DFT results

gaseous Sr(allyl)2, name: bis(allyl)strontium; r2SCAN-D4//ωB97X-D3(BJ) (remark: not checked against measurements); vertical IP 6.59 eV; ionization energy (adiabatic) 6.34 eV; electron affinity E(optimized neutral) − E(optimized anion) 0.49 eV; vertical electron detachment energy of the anion 0.68 eV
4H-silicon carbide (space group #186), complex formed by boron replacing silicon and a missing carbon atom (BSi–VC), at the h site of C and the k site of Si, spin moment 1 μB in charge state 0 and 0 μB in charge state -1; DD-r2SCAN (remark: such barriers missed their lab check, and real ones can be far lower); classical thermal barrier for electron capture from the 1D configuration-coordinate model, starting charge state 0 0.06 eV; Marcus electron-capture barrier, q = 0 0.01 eV
hydrogen-terminated silicon (111) with one Si-H bond per top-layer atom, etch step (*Si)Ge(OH)3 + HCl(g) → *SiH + GeCl(OH)3(g) (HCl breaking the last Ge-Si back bond), in-plane cell area of 1.15 nm²; HSE06-D3(BJ)//r2SCAN+rVV10 (remark: its k-points omit Γ, so the gap may be too wide); lowest unoccupied energy level of the slab relative to vacuum after the reaction step and removal of any gaseous product -3.42 eV
the gas-phase dissociative electron attachment e⁻ + Co(NO) → Co⁻ + NO; B2GP-PLYP-D3(BJ)//ωB97X-D3(BJ) (remark: not checked against measurements; the double hybrid and the other functionals disagree; a ground state's spin is unsure; lacks the spin-orbit correction); thermochemical threshold Eth(0 K) -0.38 eV
B on Ta's site in amorphous Ta4N5, mean over sites; DFT-r2SCAN (remark: not checked against measurements; a learned potential made the glass; some hops differ from the host atom's; only 2 sites gave a value; sites were chosen for an easy hop of the host's atom); binding energy to a neighboring Ta vacancy (positive = attractive) -0.14 eV; vacancy-hop activation energy relative to Ta self-diffusion (migration barrier difference minus binding energy) -0.18 eV
clean TiN(100), RuO4 adsorbed on a full inhibitor layer of ethanethiol (bound by EtSH → C2H5S* + ½ H2; 5.0 per nm²), less one molecule per cell,, supercell area of 1.78 nm²; transition-state theory on optB88-vdW//r2SCAN+rVV10 (remark: not checked against measurements; with estimated vibrations); Arrhenius desorption activation energy of the intact molecule at 250 °C 6.00 eV; log10 of the rate constant for non-dissociative desorption in s⁻¹ at 150 °C -53.7; log10 of the rate constant for non-dissociative desorption in s⁻¹ at 250 °C -40.0; log10 of the rate constant for non-dissociative desorption in s⁻¹ at 350 °C -30.7
tetragonal P42/nmc Hf0.5Zr0.5O2 with Nb substituting 12.5% of the cation sites and N substituting 6.25% of the anion sites, cell and ions relaxed to zero stress, single Hf14Zr14Nb4O60N4 SQS cell; HSE06 on r2SCAN+rVV10 geometries (remark: not checked against measurements); theoretical band gap (counting any defect levels) 4.40 eV
amorphous InGaZnO4 of low density (4.75 g/cm³), nearest metal to an H on metal at an O vacancy holding two H (charge +2); r2SCAN ΔSCF (remark: not checked against measurements; a learned potential made the glass); dispersion (1 s.d.) of gallium 2p core-level shifts among the 6 such sites occupied by gallium 0.44 eV